Computed values

Formula  Symmetry  System  Functional  Remark  Result
Ta4V3CrFe4  P2/m, #10  -  r²SCAN  -  E_f -0.02 eV atom⁻¹
Pt2MoTeSe5  Cm, #8  -  optPBE-vdW  -  computed E_gap 0.00 eV
TaRhAuZn  I-4m2  -  GGA-PBEsol  -  E_f -0.23 eV atom⁻¹
Pt2Ag  I4/mmm, #139  -  MN12-L  -  electronic density of states near the Fermi level (within about 0.4 eV) 0.970 states/eV per atom
Zr8Ru3Zn  P4/mmm, #123  -  HSE  -  softest optical mode frequency at q = 0 (negative if unstable) 45.90 cm⁻¹
CsKInBi  R3m, #160  -  r²SCAN  -  effective mass of electrons 0.45 m_e
TaMn2Ga  P4/mmm, #123  +3.6% isotropic strain within the (001) plane  r²SCAN  doubtful: the cells may be in different spin or electronic states, so their differences needn't come from the stated change  largest single-site spin moment (m_max) 2.753 μB; E(ε) − E(0) -6.978 meV atom⁻¹; ⟨σ_∥⟩ (tension positive) -0.080 GPa
Pt5Ru  Cmmm, #65  -  r²SCAN  doubtful: two programs disagree under PBEsol  extinction coefficient k at 589 nm 5.281
LuAg2O4  I41/a, #88  -  GGA-PBEsol  doubtful: the cells may be in different spin or electronic states, so their differences needn't come from the stated change  electronic density of states near the Fermi level (within about 0.4 eV) 0.524 states/eV per atom
RbUF6  R-3  -  SevenNet-0 (machine-learned potential)  -  B_0 12 GPa
beta-AgGaO2  -  +1.8% [001]/[010] shear strain  GGA-PBEsol  -  median photon energy of the optical transitions 3.966 eV; E(ε) − E(0) 0.252 meV atom⁻¹; shearing stress 0.340 GPa
ZrCo2Al  Pm-3m  -  HSE  -  computed E_gap 0.00 eV